DFT results

Crystal & Case & Functional & Remark & E$_{B}$(Zn 2p3/2) (adsorbate-free surface E$_{vac}$ = 0, calibrated to one experimental line) [eV] \\
\hline
hydroxylated wz-ZnO(0001) (5.6 μ-OH nm⁻²) & surface Zn atom (bonded to 3 O, and to Cl of the adsorbate; 1.3 Å below the adsorbate-free surface's top heavy atom) beside the adsorbed product of the step O-SnCl3* + H2O → O-SnCl2(OH)* + HCl (earlier: SnCl4 binds at O-H and loses Cl as HCl), areal coverage of 0.92 per square nanometer & PBEsol ΔSCF on r2SCAN+rVV10 geometries & its lab check passed, but had no case like this; the slab has an unscreened polarization field; the slab's own field lowers the top's lines by roughly 0.2 eV against the substrate's; its calibration, in a metal, may not carry over; the product may have lower forms & 1024.20 \\